[HSE06] CuAu-ordered GaAlN2 (P-4m2): theoretical VBM–CBM gap = 4.18 eV